With HSE12, we obtain for the (010) surface plane of zirconium manganese phosphide ZrMnP in Pnma (7.2 Å thick) a magnetization M of 1.12 μB/atom. Calculations on MgSc<sub>2</sub>Zn intermetallic in P4/mmm with HSE06 (remark: doubtful: it includes the strain energy of another functional's geometry) yield a formation enthalpy of -0.22 eV atom⁻¹. With MACE-MPA-0+D3(BJ) (machine-learned potential), we obtain for the strontium calcium zinc phosphide SrCaZnP<sub>2</sub> in Cmc2<sub>1</sub> an incompressibility of 61 GPa. With r2SCAN, we obtain for V<sub>Rh</sub><sup>0</sup> (site 1 of 4) in Sc<sub>2</sub>TaRh<sub>9</sub> intermetallic in P4/mmm (48-site supercell, all Δμ = 0 relative to the elemental phases) a formation energy of 2.51 eV. With r2SCAN, we obtain for Zn<sub>Hg</sub> in magnesium cadmium mercury selenide MgCd<sub>2</sub>HgSe<sub>4</sub> in I-42m (substitution level 1/5) an a-axis length of 6.062 angstrom, a lattice parameter c of 12.18 angstrom, an avg. dopant–NN distance (4 neighbors) of 2.482 angstrom and a change in cell volume per atom of -1.282 %. With rev-vdW-DF2, we obtain for Sn<sub>Te</sub> in chalcopyrite CuAlTe<sub>2</sub> (substitution level 1/16) (remark: doubtful: it includes the strain energy of another functional's geometry) an energy of substitution of 1.78 eV. Experimentally, undoped CoPS (pyrite-type derivative, tetragonal) has a band gap of 0.4 eV (298 K). With DD-PBE0, we obtain for Fe substituting for Co in CoPS in Pca21 (1 in 8) a calculated widest band gap in the vicinity of the Fermi level of 0.540 eV, a calculated highest occupied to lowest unoccupied eigenvalue gap of 0.540 eV, a net μ<sub>spin</sub> per cell of 1 μB and a maximum local spin moment of 1.118 μB. Calculations on P<sub>S</sub> in NpOS in P4/nmm (substitution level 1/8) with PBEsol yield an energy of substitution of 1.90 eV.